{"compound": "ordered In₀.₅Al₀.₅YN₂", "space_group": "I4̄, #82", "method": "LDA", "ΔEf [eV atom⁻¹]": -1.28}
{"compound": "Ca2IrAgC", "space_group": "P4/mmm", "method": "SCAN", "DOS near EF (about ±0.2 eV) [states/eV per atom]": 0.336}
{"compound": "rock-salt LaSb", "space_group": "Fm3̄m, #225", "method": "PBEsol", "DOS near EF (about ±0.4 eV) [states/eV per atom]": 0.200, "Hill-averaged shear modulus GH [GPa]": 31.50, "VRH-averaged elastic modulus E [GPa]": 79.93, "elastic tensor component C11 [GPa]": 145.2, "elastic tensor component C12 [GPa]": 13.86, "elastic tensor component C44 [GPa]": 18.31}
{"compound": "C1 Ga1 W2", "space_group": "P6₃/mmc, #194", "system": "at 6 gigapascals", "method": "WC", "DOS near EF (about ±0.2 eV) [states/eV per atom]": 0.521}